First-principles data

Compound	Space group	System	Functional	Remark	Result
clean Ge(001)-(2×1)	-	reaction NH3(g) → NH2* + H* (dissociative adsorption; NH2 goes to the Ge atom and H to the Sn atom) at the two atoms of one dimer (bare Ge and bare Sn), surface supercell of 2.56 nm²	r2SCAN+rVV10	-	TS distance between the N and Ge atoms that become bonded 1.95 Å; TS distance between the H and Sn atoms that become bonded 1.89 Å; TS bond length of the N–H bond that is cleaved 1.67 Å; lower bound on the imaginary frequency of the transition state 1078 1/cm
gas-phase ion-pair formation e⁻ + Ti(OMe)4(NHMe2) → Ti(OMe)3(NHMe2)⁺ + OCH3⁻ + e⁻	-	-	PBE0-D3(BJ)//ωB97X-D3(BJ)	not checked against measurements	thermochemical threshold at 0 K 7.06 eV
ZnF2 (110) surface	-	ligand transfer F* + AlCl(CH3)2 → CH3* + AlFCl(CH3), which hands CH3 to a top Zn atom (originally bonded to 5 F; already with 1 CH3 in place of as many F), cell area 1.65 nm²	rev-vdW-DF2//r2SCAN+rVV10	r2SCAN+rVV10 missed its lab check on barriers; a higher saddle may lie on the way; a lower path may exist; the barrier may be largely the molecule's release from another site	energy barrier from the adsorbed state 1.42 eV; energy of the TS referenced to the separated reactants -0.48 eV; reverse reaction barrier with the products still adsorbed 0.70 eV
aluminium nitride (AlN)	P63mc	(10-10) cleavage through a layer of interstitial Fe, B4 structure, planar density of iron atoms 1.62/nm², equivalent to 1 in 4 primitive cells of the plane, zero net cell charge, atomic layers 1.79 Å apart at the cleavage plane, each half ending in Al and N	PBEsol on rescaled r2SCAN geometries	not checked against measurements	change in the work of rigid separation from the pure host value, per iron atom -2.36 eV; critical stress σc for rigid cleavage, estimated at the r²SCAN peak-stress opening 35.9 GPa; estimated change in peak cohesive stress (σ_max − σ_max,pure)/σ_max,pure at the r2SCAN peak-traction opening -14.7 %